Q: What does r2SCAN meta-GGA give for Ag4S2F (space group Cmcm)?
A: The interband imaginary permittivity ε″ at 3 eV is 4.1 and the interband imaginary permittivity ε″ at 5 eV is 5.8.

Q: What does r2SCAN meta-GGA give for Ca₂CuAu (space group Amm2, #38)?
A: The interband imaginary permittivity ε″ at 0.5 eV is 39, the interband imaginary permittivity ε″ at 0.75 eV is 37, the interband imaginary permittivity ε″ at 1 eV is 28, the interband imaginary permittivity ε″ at 1.25 eV is 16, the interband imaginary permittivity ε″ at 1.5 eV is 12 and the interband imaginary permittivity ε″ at 2 eV is 11.

Q: What does r2SCAN meta-GGA give for ordered Ba₀.₅Sr₀.₅Zn₂ (space group Imm2, #44)?
A: The interband imaginary permittivity ε″ at 0.5 eV is 85, the interband imaginary permittivity ε″ at 0.75 eV is 56, the interband imaginary permittivity ε″ at 1 eV is 32, the interband imaginary permittivity ε″ at 1.25 eV is 20, the interband imaginary permittivity ε″ at 1.5 eV is 16 and the interband imaginary permittivity ε″ at 2 eV is 20.

Q: What does r2SCAN+rVV10 give for PdPtTe₃ (space group R3̄m, #166)?
A: The interband imaginary permittivity ε″ at 3 eV is 9.1 and the interband imaginary permittivity ε″ at 5 eV is 6.3.

Q: What does r2SCAN meta-GGA give for YSc₂MgPt₄ (space group R3̄m, #166)?
A: The interband imaginary permittivity ε″ at 0.5 eV is 93, the interband imaginary permittivity ε″ at 0.75 eV is 53, the interband imaginary permittivity ε″ at 1 eV is 41, the interband imaginary permittivity ε″ at 1.25 eV is 22, the interband imaginary permittivity ε″ at 1.5 eV is 16 and the interband imaginary permittivity ε″ at 2 eV is 11.

Q: What does r2SCAN meta-GGA give for Y₃Mg₂Ir₂PtZn (space group Amm2, #38)?
A: The interband imaginary permittivity ε″ at 3 eV is 14 and the interband imaginary permittivity ε″ at 5 eV is 6.3.

Task: estimate the r2SCAN meta-GGA result for CuAgAl (space group C2/m, #12).
Answer: interband imaginary permittivity ε″ at 0.5 eV 46, interband imaginary permittivity ε″ at 0.75 eV 16, interband imaginary permittivity ε″ at 1 eV 14, interband imaginary permittivity ε″ at 1.25 eV 15, interband imaginary permittivity ε″ at 1.5 eV 15 and interband imaginary permittivity ε″ at 2 eV 21

Q: What does r2SCAN meta-GGA give for CaPtAu₂Ga₄ (space group R3̄m, #166)?
A: The interband imaginary permittivity ε″ at 3 eV is 9.0 and the interband imaginary permittivity ε″ at 5 eV is 7.3.

Q: What does r2SCAN meta-GGA give for Ca₃Ag₃Al₈ (space group Immm, #71)?
A: The interband imaginary permittivity ε″ at 3 eV is 17 and the interband imaginary permittivity ε″ at 5 eV is 4.4.

Task: estimate the r2SCAN meta-GGA result for LaAgZn (space group C2/m).
Answer: interband imaginary permittivity ε″ at 0.5 eV 108, interband imaginary permittivity ε″ at 0.75 eV 61, interband imaginary permittivity ε″ at 1 eV 40, interband imaginary permittivity ε″ at 1.25 eV 31, interband imaginary permittivity ε″ at 1.5 eV 23 and interband imaginary permittivity ε″ at 2 eV 13

Task: estimate the r2SCAN meta-GGA result for MgTaCo₄ (space group F4̄3m, #216).
Answer: interband imaginary permittivity ε″ at 3 eV 23 and interband imaginary permittivity ε″ at 5 eV 9.1

Q: What does r2SCAN meta-GGA give for SrCaAg (space group C2/m, #12)?
A: The interband imaginary permittivity ε″ at 0.5 eV is 43, the interband imaginary permittivity ε″ at 0.75 eV is 21, the interband imaginary permittivity ε″ at 1 eV is 17, the interband imaginary permittivity ε″ at 1.25 eV is 17, the interband imaginary permittivity ε″ at 1.5 eV is 16 and the interband imaginary permittivity ε″ at 2 eV is 4.8.

Q: What does r2SCAN meta-GGA give for Sr4InGa3 (space group Pmm2)?
A: The interband imaginary permittivity ε″ at 0.5 eV is 25, the interband imaginary permittivity ε″ at 0.75 eV is 14, the interband imaginary permittivity ε″ at 1 eV is 18, the interband imaginary permittivity ε″ at 1.25 eV is 17, the interband imaginary permittivity ε″ at 1.5 eV is 18 and the interband imaginary permittivity ε″ at 2 eV is 11.

Q: What does r2SCAN meta-GGA give for Ir₈Cu (space group I4/mmm, #139)?
A: The interband imaginary permittivity ε″ at 0.5 eV is 332, the interband imaginary permittivity ε″ at 0.75 eV is 161, the interband imaginary permittivity ε″ at 1 eV is 78, the interband imaginary permittivity ε″ at 1.25 eV is 59, the interband imaginary permittivity ε″ at 1.5 eV is 53 and the interband imaginary permittivity ε″ at 2 eV is 38.

Task: estimate the r2SCAN meta-GGA result for Ta4Ir5Ga (space group Pmmm).
Answer: interband imaginary permittivity ε″ at 3 eV 23 and interband imaginary permittivity ε″ at 5 eV 14

Q: What does r2SCAN+rVV10 give for InHfS₂ (space group P3m1, #156)?
A: The interband imaginary permittivity ε″ at 3 eV is 10 and the interband imaginary permittivity ε″ at 5 eV is 5.5.

Task: estimate the r2SCAN meta-GGA result for Ba₄Pd₃Pt (space group Pmm2, #25).
Answer: interband imaginary permittivity ε″ at 0.5 eV 31, interband imaginary permittivity ε″ at 0.75 eV 24, interband imaginary permittivity ε″ at 1 eV 23, interband imaginary permittivity ε″ at 1.25 eV 22, interband imaginary permittivity ε″ at 1.5 eV 16 and interband imaginary permittivity ε″ at 2 eV 11

Task: estimate the r2SCAN meta-GGA result for MoB3 (space group R-3m).
Answer: interband imaginary permittivity ε″ at 3 eV 23 and interband imaginary permittivity ε″ at 5 eV 9.3

Task: estimate the r2SCAN meta-GGA result for MgZrRuRh (space group P4mm, #99).
Answer: interband imaginary permittivity ε″ at 0.5 eV 54, interband imaginary permittivity ε″ at 0.75 eV 37, interband imaginary permittivity ε″ at 1 eV 28, interband imaginary permittivity ε″ at 1.25 eV 23, interband imaginary permittivity ε″ at 1.5 eV 20 and interband imaginary permittivity ε″ at 2 eV 15

Task: estimate the r2SCAN meta-GGA result for FeNbN (space group P4/nmm).
Answer: interband imaginary permittivity ε″ at 3 eV 16 and interband imaginary permittivity ε″ at 5 eV 9.6

Q: What does r2SCAN meta-GGA give for SrPtRuO₆ (space group P312, #149)?
A: The interband imaginary permittivity ε″ at 0.5 eV is 2.7, the interband imaginary permittivity ε″ at 0.75 eV is 1.4, the interband imaginary permittivity ε″ at 1 eV is 3.2, the interband imaginary permittivity ε″ at 1.25 eV is 2.1, the interband imaginary permittivity ε″ at 1.5 eV is 8.3 and the interband imaginary permittivity ε″ at 2 eV is 1.1.

Task: estimate the r2SCAN meta-GGA result for Mg₂ZrTa₃N₆ (space group C2/m, #12).
Answer: interband imaginary permittivity ε″ at 3 eV 6.3 and interband imaginary permittivity ε″ at 5 eV 3.1

Q: What does r2SCAN meta-GGA give for LaNiRhSnAs (space group P4/nmm, #129)?
A: The interband imaginary permittivity ε″ at 0.5 eV is 48, the interband imaginary permittivity ε″ at 0.75 eV is 26, the interband imaginary permittivity ε″ at 1 eV is 18, the interband imaginary permittivity ε″ at 1.25 eV is 15, the interband imaginary permittivity ε″ at 1.5 eV is 14 and the interband imaginary permittivity ε″ at 2 eV is 12.

Task: estimate the r2SCAN meta-GGA result for Tb₄ZrAl₁₅ (space group R3̄m, #166).
Answer: interband imaginary permittivity ε″ at 3 eV 22 and interband imaginary permittivity ε″ at 5 eV 9.0